{"formula": "AgMoTaW", "sg": "Pmmm", "xc": "DFT-PBEsol", "volume [Å³ per atom]": 16.2}
{"formula": "GeSi3Sn4", "sg": "R3m", "xc": "DFT-HSE06", "volume [Å³ per atom]": 27.5}
{"formula": "Ce2Rh", "sg": "R-3m", "xc": "TM", "volume [Å³ per atom]": 23.0}
{"formula": "GaPtRhZn", "sg": "Pmmm", "xc": "DFT-HSE06", "volume [Å³ per atom]": 13.9}